DFT results

SbP3S2Se4 (space group Cm) / MACE-MPA-0+D3(BJ) (machine-learned potential) / highest zone-centre vibration of the computed cell: 372.1 cm⁻¹
Cs2NiF5 (space group P4/mmm), -3.6% [001] uniaxial strain / PET-OMat-S (machine-learned potential) / highest zone-centre vibration of the computed cell: 537.7 cm⁻¹
Ge2STeSe2 (space group Cm) / rVV10 / highest zone-centre vibration of the computed cell: 357.3 cm⁻¹ / energy of mixing from Ge2SSe3 and Ge2STe3 in the Cm structure: 9.289 meV/atom
SrMg (space group Pmma) / PET-OMAD-S (machine-learned potential) / highest zone-centre vibration of the computed cell: 168.8 cm⁻¹
In2TeSe (space group P1) / PBEsol+D3(BJ) (remark: doubtful: it relaxed to a cell whose proportions differ from the given one's by over 8%) / highest zone-centre vibration of the computed cell: 205.3 cm⁻¹
Ba3SrCaO5 (space group Cm) / DFT (r2SCAN) / highest zone-centre vibration of the computed cell: 350.4 cm⁻¹
CdSiN2 (space group I-42d) / DFT (LDA) / highest zone-centre vibration of the computed cell: 917.3 cm⁻¹
BaSrTiTe2Se2 (space group P21) / DFT (r2SCAN) / highest zone-centre vibration of the computed cell: 366.8 cm⁻¹
BeCdSeTe (space group Cc) / DFT (r2SCAN) / highest zone-centre vibration of the computed cell: 472.6 cm⁻¹ / energy of mixing from Be2SeTe and Cd2SeTe in the I-42d structure: 22.48 meV/atom
CdZn2OTe2 (space group Imm2) / SevenNet-l3i5 (machine-learned potential) (remark: doubtful: it relaxed to a cell whose proportions differ from the given one's by over 8%) / highest zone-centre vibration of the computed cell: 304.9 cm⁻¹
Cs2BaSrBi2 (space group P-4m2) / optB88-vdW / highest zone-centre vibration of the computed cell: 122.2 cm⁻¹ / energy of mixing from CsSrBi and CsBaBi in the P4/nmm structure: 6.721 meV/atom
AgAuSb (space group P4/nmm) / PET-MAD-S 1.6 (machine-learned potential) / highest zone-centre vibration of the computed cell: 155.0 cm⁻¹
HgPb2I3Cl (space group Cm) / HISS / highest zone-centre vibration of the computed cell: 149.4 cm⁻¹
AgIn2NiSb2 (space group F222) / MACE-MPA-0 (machine-learned potential) / highest zone-centre vibration of the computed cell: 143.5 cm⁻¹
BaSr3O4 (space group P63/mmc) / DFT-PBEsol / highest zone-centre vibration of the computed cell: 488.5 cm⁻¹
Sb4O4SeS (space group Pm) / r²SCAN+D4 / highest zone-centre vibration of the computed cell: 633.8 cm⁻¹
FeHCl6 (space group C2/m), at 2 GPa / rVV10 / highest zone-centre vibration of the computed cell: 957.3 cm⁻¹
BaSrZr2O6 (space group I-42m) / vdW-DF3-opt1 / highest zone-centre vibration of the computed cell: 786.2 cm⁻¹
Mo6BGe2 (space group P-31m) / DFT-PBEsol / highest zone-centre vibration of the computed cell: 708.7 cm⁻¹
MoCoPt2 (space group Cmcm) / hybrid DFT (HSE06) (remark: doubtful) / highest zone-centre vibration of the computed cell: 239.9 cm⁻¹
LaHg3Si (space group Fmm2) / SevenNet-0 (machine-learned potential) (remark: doubtful: it relaxed to a cell whose proportions differ from the given one's by over 8%) / highest zone-centre vibration of the computed cell: 257.9 cm⁻¹
ZnPbTe2 (space group P-4m2) / SevenNet-l3i5+D3(BJ) (machine-learned potential) / highest zone-centre vibration of the computed cell: 172.6 cm⁻¹
NiIn (space group P63/mmc) / SevenNet-l3i5 (machine-learned potential) / highest zone-centre vibration of the computed cell: 213.6 cm⁻¹
NbMoV4 (space group I-4m2) / PET-OMat-S (machine-learned potential) / highest zone-centre vibration of the computed cell: 397.4 cm⁻¹ / energy of mixing from NbV2 and MoV2 in the Fd-3m structure: -24.87 meV/atom
Bi2S2BrCl (space group Pmm2) / r²SCAN+D3(BJ) / highest zone-centre vibration of the computed cell: 287.7 cm⁻¹
AlGa2PAs2 (space group I-4m2) / PET-OMat-S+D3(BJ) (machine-learned potential) / highest zone-centre vibration of the computed cell: 390.7 cm⁻¹
MgCdHgSeTe2 (space group P1) / hybrid DFT (HSE06) / highest zone-centre vibration of the computed cell: 263.9 cm⁻¹ / energy of mixing from Cd2HgSeTe2 and Mg2HgSeTe2 in the Cm structure: -5.879 meV/atom
In3AsN2 (space group Cmc21) / MACE-MPA-0 (machine-learned potential) / highest zone-centre vibration of the computed cell: 491.1 cm⁻¹ / energy of mixing from InN and InAs in the P63mc structure: 74.43 meV/atom
InGaTe2I2 (space group P1) / HSE06+D3(BJ) / highest zone-centre vibration of the computed cell: 247.9 cm⁻¹ / energy of mixing from InTeI and GaTeI in the C2/m structure: 9.634 meV/atom
Pt3Se4TeS (space group Cm) / optB88-vdW / highest zone-centre vibration of the computed cell: 270.8 cm⁻¹ / energy of mixing from Pt3Se4Te2 and Pt3Se4S2 in the C2/m structure: 5.881 meV/atom
AlGaB2Sb3As (space group Pm) / DFT (r2SCAN) / highest zone-centre vibration of the computed cell: 568.7 cm⁻¹ / energy of mixing from AlB3Sb3As and AlGa3Sb3As in the Pm structure: 28.03 meV/atom
GaAlO3 (space group Cm) / DFT (r2SCAN) / highest zone-centre vibration of the computed cell: 861.3 cm⁻¹